DFT results

MgLaScPt2 (space group F222) by HSE12s => theoretical band gap E_g 0.00 eV